Computed values

| formula | case | theory | shift in the out-of-plane dipole per cell relative to the pre-step surface (positive toward vacuum, after reaction and loss of any volatile product) [e Å] |
|---|---|---|---|
| Cl/Si(100)-(2×1) with Cl-Si-Si-Cl dimers | etch step (*Si)2(*SiCl)SiCl + NH3(g) → (*Si)2(*SiCl)Si(NH2) + HCl(g) (NH3 replacing Cl), supercell cross-section 1.18 nm² | r2SCAN+rVV10 | 0.19 |